Simulation summary

| crystal | functional | valence offset (film less substrate) [eV] | conduction offset (film less substrate) [eV] |
|---|---|---|---|
| hexagonal molybdenum diselenide (0001) with a cubic K2Pt(111) overlayer | r²SCAN+rVV10 with HSE06 band edges | 0.978 | 1.40 |